DFT results

According to r2SCAN+D3(BJ)-ATM, O substituting for F (site 1 of 6) in MgScAg2F7 (space group Imm2) (1 in 28) has a substitution energy of 3.52 eV. According to hybrid DFT (HSE06), As substituting for N (5-fold site) in Rb2N3I (space group P4/mbm) (1 in 12) has a substitution energy of 1.08 eV. According to rVV10, Se substituting for Te in ZrOTe (space group P4/nmm) (1 in 8) has a substitution energy of -0.67 eV. According to MACE-MPA-0 (machine-learned potential), Ba substituting for Sr in SrAuAg (space group Pnma) (1 in 8) has a substitution energy of 0.15 eV. According to hybrid DFT (HSE06), Cd substituting for Zr (6-fold site) in Zr3AlC2 MAX phase (space group P63/mmc) (1 in 18) has a substitution energy of 6.15 eV. At the DFT (r2SCAN) level, a Bi-on-Mn substitution in LiCu3MnSe4 (space group P-43m) (substitution level 1/4) shows a substitution energy of 3.28 eV. At the DFT (r2SCAN) level, a Co-on-Ni substitution in BaNiSnGe2 (space group I4mm) (substitution level 1/5) shows a substitution energy of 0.72 eV. At the DFT-LDA level, a C-on-N substitution (site 1 of 4) in ordered In0.25Al0.75N (space group P21) (substitution level 1/16) (remark: doubtful: it includes the strain energy of another functional's geometry) shows a substitution energy of 5.78 eV. According to DFT (r2SCAN), a K-on-Ca substitution in Ba2CaTaO6 (space group C2/m) (substitution level 1/4) has a substitution energy of 6.48 eV. At the DFT-LDA level, a Ge-on-Al substitution (site 2 of 2) in Ga3Al4N7 (space group C2/m) (substitution level 1/16) (remark: doubtful: it includes the strain energy of another functional's geometry) shows a substitution energy of 4.70 eV. At the DFT (r2SCAN) level, a Nb-on-Ti substitution (site 3 of 4) in HfTi4C2N3 (space group R3m) (substitution level 1/16) shows a substitution energy of 1.06 eV. According to DFT (r2SCAN), a Sb-on-Ru substitution in Ba3ZrRu2O9 (space group P63/mmc) (substitution level 1/4) (remark: doubtful) has a substitution energy of -1.06 eV. According to DFT-LDA, Ag substituting for Ir in CaIrPtSi2 (space group Cmme) (1 in 6) (remark: doubtful: it includes the strain energy of another functional's geometry) has a substitution energy of 1.88 eV. According to r2SCAN+SOC, a P-on-N substitution (site 4 of 4) in Nb5WC2N4 (space group P3m1) (substitution level 1/16) has a substitution energy of 3.01 eV. According to PET-OMAD-S (machine-learned potential), a Sn-on-Al substitution (next to 4 As) in Ga5Al2As6Sb (space group R3m) (substitution level 1/6) has a substitution energy of 0.99 eV. According to PET-MAD-S 1.6 (machine-learned potential), a Ti-on-Zr substitution in ZrTa3C4 (space group Pmmm) (substitution level 1/4) has a substitution energy of -0.21 eV. According to hybrid DFT (HSE06), Sn substituting for In in Mg2Ag2In (space group P4/mbm) (1 in 6) (remark: doubtful: it includes the strain energy of another functional's geometry) has a substitution energy of 0.20 eV. At the DFT (PBEsol) level, a Ge-on-Al substitution (site 3 of 5) in Sr2MgAl7 (space group P-4m2) (substitution level 1/28) shows a substitution energy of -0.08 eV. According to DFT (PBEsol), a S-on-N substitution (next to 3 Sc and 3 Ti) in Sc2Ti2N3 (space group P-1) (substitution level 1/15) has a substitution energy of 1.84 eV. At the PET-OMAD-S (machine-learned potential) level, an In-on-Sn substitution in ordered Sn0.2Ge0.8 (space group C2/m) (substitution level 1/6) shows a substitution energy of 0.07 eV. According to SOGGA, a Si-on-As substitution (next to 3 Au and 6 Ca) in CaAuAs (space group P31m) (substitution level 1/9) has a substitution energy of 0.66 eV. At the vdW-DF2 level, a Ti-on-Pt substitution (next to 2 Cu and 10 Pt) in Pt7Cu (space group Fm-3m) (substitution level 1/28) (remark: doubtful: it includes the strain energy of another functional's geometry) shows a substitution energy of -3.40 eV. At the DFT (PBEsol) level, Cs substituting for K in KNbO3 (space group Amm2) (1 in 6) shows a substitution energy of 1.14 eV. According to PET-OMAD-S (machine-learned potential), a Bi-on-Pb substitution (site 2 of 3) in Pb3CdSnTe5 (space group Cm) (substitution level 1/9) has a substitution energy of 0.35 eV.